DFT results

the reaction HCOOH* → HCO* + OH* on Rh(211) precovered with 9.4 CO per nm², 1.07 nm² cell | rev-vdW-DF2 (remark: this method missed its lab check on clean surfaces' barriers) | activation barrier from the adsorbed reactant: 1.77 eV | reverse activation barrier from the separately adsorbed products: 1.31 eV | energy of the transition state relative to the gas-phase reactant: 1.01 eV | energy of the transition state less that on the clean surface, both relative to the gas: 1.36 eV
reaction Ru(chd)(CO)3* → Ru(cyclo[CH2CHCHCHCHCH])(CO)3* + H* on Ru(10-15) precovered with 11.8 H per nm², 1.69 nm² cell, chd: 1,3-cyclohexadiene | rev-vdW-DF2 (remark: this method missed its lab check on clean surfaces' barriers; an adsorbed state may be short-lived) | activation barrier from the adsorbed reactant: 0.67 eV
reaction Co(Me-amd)2* → Co(Me-amd)* + Me-amd* on Si-terminated CoSi2(111) precovered with 6.1 Co per nm², 1.49 nm² cell, Me-amd: N,N'-dimethylacetamidinate | r2SCAN+rVV10//rev-vdW-DF2 (remark: the same calculation in rev-vdW-DF2 missed its lab check on clean surfaces' barriers; may include the slab's own magnetism; the barrier may be too high, as the path starts above the reactants' lowest state; DFT didn't follow the whole path; may be bound too weakly, as this method favours another spin) | activation barrier from the adsorbed reactant: 0.38 eV
the reaction AlH2(Cp)* → AlH2* + (Cp)* on Al/Ru-terminated RuAl(110) | optB88-vdW//rev-vdW-DF2 (remark: the same calculation in rev-vdW-DF2 missed its lab check; an adsorbate's ring lies on the surface, and has nearly left its metal; only an estimate, as no saddle converged; further bonds break past the saddle) | activation barrier from the adsorbed reactant: 0.79 eV
the reaction Ti(cyclo[CCHCHCHCH])(CH3)2(Cp)* → Ti(CH3)2(Cp)* + cyclo[CCHCHCHCH]* on Si-terminated C49-TiSi2(021) (axes a < c < b) | optB88-vdW//rev-vdW-DF2 (remark: the same calculation in rev-vdW-DF2 missed its lab check; DFT didn't follow the whole path) | activation barrier from the adsorbed reactant: 1.12 eV
the reaction SiH(CH3)3* → SiH(CH3)2* + CH3* on Ir(111) precovered with 3.1 acac per nm², 1.61 nm² cell, acac: acetylacetonate | optB88-vdW//rev-vdW-DF2 (remark: the same calculation in rev-vdW-DF2 missed its lab check on clean surfaces' barriers; the layer has a lower arrangement that the search missed; the layer rearranges into a lower form than its reference; the search may have missed a lower arrangement of the layer; the barrier may be too low, as DFT didn't follow the whole path) | activation barrier from the adsorbed reactant: 2.64 eV | energy of the transition state relative to the gas-phase reactant: 2.16 eV
the reaction HCOOH* → COOH* + H* on Mo(321) precovered with 7.2 Cl per nm², 1.11 nm² cell | r2SCAN+rVV10//rev-vdW-DF2 (remark: the same calculation in rev-vdW-DF2 missed its lab check on clean surfaces' barriers; the layer rearranges into a higher form than its reference, and a lower one may exist; the barrier may be too high, as the path starts above the reactants' lowest state) | activation barrier from the adsorbed reactant: 0.69 eV
reaction Ni(dmap)2* → Ni(CH3N(CH3)CH2C(CH3)O)(dmap)* + H* on Ni/Si-terminated NiSi(111), dmap: 1-dimethylamino-2-propoxide | optB88-vdW//rev-vdW-DF2 (remark: the same calculation in rev-vdW-DF2 missed its lab check) | activation barrier from the adsorbed reactant: 1.97 eV | energy of the transition state relative to the gas-phase reactant: -2.90 eV
elementary step H2* → 2 H* on the Si-terminated (10-12) surface of TaSi2 bearing 5.2 preadsorbed Cl per nm², cell cross-section 1.53 nm^2 | rev-vdW-DF2 (remark: this method missed its lab check on clean surfaces' barriers) | activation barrier from the adsorbed reactant: 0.25 eV | reverse activation barrier from the separately adsorbed products: 0.66 eV | energy of the transition state relative to the gas-phase reactant: 0.18 eV
bond-breaking step that turns adsorbed Hf(NH2)Br2 into adsorbed Hf(NH2)Br plus bromine adatom on Hf/N-terminated HfN(100) | RPBE//rev-vdW-DF2 | activation barrier from the adsorbed reactant: 0.19 eV
the reaction SiH2Cl2* → SiH2Cl* + Cl* on Co/Si-terminated CoSi(100) precovered with 2.6 acac per nm², 1.56 nm² cell, acac: acetylacetonate | optB88-vdW//rev-vdW-DF2 (remark: the same calculation in rev-vdW-DF2 missed its lab check on clean surfaces' barriers; it may split as it lands; the barrier may be too low, as DFT didn't follow the whole path) | activation barrier from the adsorbed reactant: 1.11 eV
SiCl(CH3)3* fragmentation step giving SiCl(CH3)2* + CH3* on an Ni(111) slab | optB88-vdW//rev-vdW-DF2 (remark: the same calculation in rev-vdW-DF2 missed its lab check; a lower path, on which other bonds change too, may exist) | activation barrier from the adsorbed reactant: 1.55 eV | energy of the transition state relative to the gas-phase reactant: 0.87 eV